DFT results

According to r2SCAN+rVV10, ThTcI (R-3m) has a formation energy per atom of -0.76 eV per atom. According to r2SCAN, Li2Cu3SbO8 (R-3) has a formation energy per atom of -1.22 eV per atom. At the r2SCAN level, monoclinic ordered Hf0.5Ti0.5Pd (#11) shows a formation energy per atom of -0.59 eV per atom. According to r2SCAN, monoclinic Hf2TaC2 (#15) has a formation energy per atom of -0.82 eV per atom. At the r2SCAN+rVV10 level, triclinic TlAuI6 (#2) shows a formation energy per atom of -0.21 eV per atom. At the r2SCAN level, tetragonal YNi2Ga2B (#123) shows a formation energy per atom of -0.52 eV per atom. According to r2SCAN, tetragonal MgIrZn2 (#139) has a formation energy per atom of -0.34 eV per atom. At the r2SCAN level, tetragonal Sc2Co5GeB2 (#127) shows a formation energy per atom of -0.47 eV per atom.